Calculated properties

1. YIn3Te4 (I422): SevenNet-0 (machine-learned potential) energy of formation -0.5 eV per atom
2. Ca3Ru2O7 (bilayer calcium ruthenate) (I4/mmm, no. 139): DFT (PBEsol) energy of formation -2.0 eV per atom
3. HfCrSb2 (P-3m1, no. 164): r2SCAN meta-GGA (remark: not the ground state; doubtful: it includes the strain energy of another functional's geometry) energy of formation -0.4 eV per atom
4. CsK2NiF5 (P4/mbm, no. 127): PBE+U energy of formation -2.6 eV per atom
5. InGa2N3 (P3m1, no. 156): MACE-MPA-0+D3(BJ) (machine-learned potential) energy of formation -0.4 eV per atom
6. S2MoO9 (Cmmm, no. 65): DFT (PBE) energy of formation -0.6 eV per atom
7. ZnFeAlO4 (Imma, no. 74): PBE+U energy of formation -2.4 eV per atom
8. Co3NiSi4 (R3, no. 146): DFT (PBEsol) energy of formation -0.7 eV per atom
9. InGaAl2P4 (Pmm2, no. 25): AM05 (remark: doubtful: it includes the strain energy of another functional's geometry) energy of formation -0.4 eV per atom
10. LaCeH6 (R-3m): PET-OMat-S (machine-learned potential) energy of formation -0.5 eV per atom
11. SbBN2 (R3, no. 146): MACE-MPA-0+D3(BJ) (machine-learned potential) energy of formation -0.4 eV per atom
12. Re4S3Te5 (P3m1, no. 156): rVV10 energy of formation 0.1 eV per atom
13. PbGeP2 (P3m1): RPBE+D3 energy of formation 0.1 eV per atom
14. BaAl2ZrO6 (R32): r2SCAN meta-GGA energy of formation -3.2 eV per atom
15. GdCuPb (P63/mmc, no. 194): DFT (PBE) energy of formation -0.4 eV per atom
16. HfZrSi2O8 (I-4m2, no. 119): DFT-LDA (remark: doubtful: it includes the strain energy of another functional's geometry) energy of formation -3.6 eV per atom
17. GeBiGaTe4, ultrathin sheet: DFT (PBEsol) energy of formation -0.1 eV per atom
18. CoAg4 (P-1, no. 2): SevenNet-0 (machine-learned potential) energy of formation 0.3 eV per atom
19. CoCdO3 (R-3, no. 148): DFT (PBEsol) (remark: doubtful: it includes the strain energy of another functional's geometry) energy of formation -1.0 eV per atom
20. SnGeSi2O8 (Pm): DFT (PBE) energy of formation -1.9 eV per atom
21. PtFe3 (P2/m, no. 10): DFT (PBE) energy of formation -0.1 eV per atom
22. HfRu2IrO8 (P2/m): DFT (PBE) (remark: doubtful: it includes the strain energy of another functional's geometry) energy of formation -1.5 eV per atom
23. Cs2Ni2Cl3I3 (Cm, no. 8), FM spin arrangement: DFT (PBEsol) (remark: doubtful: it includes the strain energy of another functional's geometry) energy of formation -1.0 eV per atom
24. TaNbCN (Pm): DFT-LDA energy of formation -0.5 eV per atom